ScI₃* + AlI₂* -> AlI₃* + ScI₂* on Al/Sc-terminated Al₃Sc (111) by rev-vdW-DF2 (remark: the barrier may be too low, as DFT didn't follow the whole path) → Sc-I distance in the transition state (breaking bond) 3.60 Å, I-Al distance in the transition state (forming bond) 2.81 Å, magnitude of the transition state's imaginary frequency (rigid slab) 28 cm-1, net Bader charge on the adsorbate in the transition state -0.95 e, zero-point correction to the forward barrier -0.01 eV